Q: What does r2SCAN give for the (10-1) surface of KHTeOF4 (P21) (ending in half a plane of F over half a plane of F and Te)?
A: The E_surf is 0.16 J/m2.

Q: What does r2SCAN give for the (101) facet of SrTi(PO4)2 (No. 12) (2 O termination above 2 O and P)?
A: The E_surf is 0.66 J/m2.

Task: estimate the r2SCAN result for the (011) facet of Y6GaAl2 (No. 71) (a half-occupied layer of Ga termination above YAl).
Answer: E_surf 1.09 J/m2

Task: estimate the r2SCAN result for the (001) facet of MoSi2-type Zr2Cu (a half-occupied layer of Cu termination above Zr).
Answer: E_surf 1.77 J/m2

Task: estimate the r²SCAN+U result for the (111) facet of double perovskite Y2NiMnO6 (3 O termination above O).
Answer: E_surf 1.56 J/m2

Task: estimate the r²SCAN+rVV10 result for the (01-12) facet of Eu3As2S8 (No. 167) (2 S termination above Eu).
Answer: E_surf 0.37 J/m2

Task: estimate the r2SCAN result for the (10-10) facet of ErCuIn (No. 189) (a half-occupied layer of ErCuIn termination above In).
Answer: E_surf 1.45 J/m2

Task: estimate the r2SCAN result for the (103) facet of Sc2Se3 (No. 70) (Sc2Se3 termination above Sc2Se3).
Answer: E_surf 0.48 J/m2

Q: What does r²SCAN+rVV10 give for the (20-1) surface of Y2SnTe4 (C2/m) (ending in Te over Y)?
A: The E_surf is 0.41 J/m2.

Task: estimate the r2SCAN result for the (11-1) facet of InF2 (No. 15) (a half-occupied layer of In termination above F).
Answer: E_surf 0.47 J/m2

Task: estimate the r²SCAN+rVV10 result for the (001) facet of KLi2(OH)3 (No. 11) (H termination above O).
Answer: E_surf 0.31 J/m2

Task: estimate the r²SCAN+rVV10 result for the (10-1) facet of In3BiTe (No. 11) (In termination above In and Bi).
Answer: E_surf 0.34 J/m2

Task: estimate the r2SCAN result for the (100) facet of KBaAsO4 (No. 62) (Ba (out of BaO) termination above O (out of BaO), K, O, 2 O, As, As, 2 O, O, K, BaO, BaO and K).
Answer: E_surf 0.67 J/m2

Task: estimate the r²SCAN+U result for the (100) surface of Mn2SiO4 (Pnma) (ending in Mn over 2 O).
Answer: E_surf 0.84 J/m2

Task: estimate the r2SCAN result for the (11-20) facet of ordered Mg0.8Cd0.2S (No. 156) (Mg4CdS5 termination above Mg4CdS5).
Answer: E_surf 0.59 J/m2

Task: estimate the r2SCAN result for the (100) facet of NdCoSi3 (No. 107) (NdCoSi3 termination above NdCoSi3).
Answer: E_surf 1.29 J/m2

Task: estimate the r2SCAN result for the (001) surface of WGe2 (I4/mmm) (ending in Ge over W).
Answer: E_surf 1.67 J/m2

Q: What does r2SCAN give for the (130) facet of Fe5Co (No. 65) (a half-occupied layer of Fe2Co termination above 3 Fe)?
A: The E_surf is 2.71 J/m2.

Q: What does r²SCAN+rVV10 give for the (0001) facet of Ba2Ni2Rh (No. 166) (Ba termination above Ni)?
A: The E_surf is 0.34 J/m2.

Q: What does r2SCAN give for the (101) facet of TaMoN (No. 129) (Ta termination above MoN)?
A: The E_surf is 3.43 J/m2.

Q: What does r²SCAN+rVV10 give for the (101) surface of Sb4As2Se3 (C2/m) (ending in SbAs (out of Sb4As2Se3) over Sb3AsSe3 (out of Sb4As2Se3) and Sb4As2Se3)?
A: The E_surf is 0.41 J/m2.

Q: What does r2SCAN give for the (01-12) surface of Ca3N2 (R-3c) (ending in Ca over N)?
A: The E_surf is 0.91 J/m2.

Task: estimate the r²SCAN+rVV10 result for the (010) facet of ordered Sb2Se1.5S1.5 (No. 26) (S termination above Sb, S, Se and Sb).
Answer: E_surf 0.41 J/m2

Q: What does r2SCAN give for the (2-1-14) surface of SrIr2O6 (P-31m) (ending in SrO (out of SrIr2O2) over 2 O, Ir2O (out of SrIr2O2) and 2 O)?
A: The E_surf is 0.92 J/m2.

Q: What does r2SCAN give for the (110) facet of LaPd (No. 63) (Pd termination above La)?
A: The E_surf is 1.05 J/m2.

Task: estimate the r2SCAN result for the (101) surface of ErCu2Si2 (I4/mmm) (ending in half a plane of Er over Cu).
Answer: E_surf 1.73 J/m2

Q: What does r2SCAN give for the (10-10) facet of Ti6O (No. 163) (Ti4O termination above 4 Ti)?
A: The E_surf is 2.28 J/m2.

Q: What does r2SCAN give for the (100) surface of Ta8Fe (I4/mmm) (ending in 3 Ta over Ta2Fe)?
A: The E_surf is 2.80 J/m2.

Q: What does r2SCAN give for the (11-1) facet of K2(H6TeO6)(SeO4) (No. 15) (KO (out of KO2) termination above O (out of OSe), Se (out of OSe), O, H, O (out of KO2) and 2 H)?
A: The E_surf is 0.32 J/m2.

Q: What does r2SCAN give for the (111) facet of Ta3W (No. 65) (a half-occupied layer of W termination above Ta)?
A: The E_surf is 3.02 J/m2.

Q: What does r2SCAN give for the (010) facet of CaB2O4(II) (O termination above Ca)?
A: The E_surf is 0.45 J/m2.

Task: estimate the r2SCAN result for the (101) facet of K2NiF4-type Ba2ZrO4 (a half-occupied layer of O termination above Ba).
Answer: E_surf 0.98 J/m2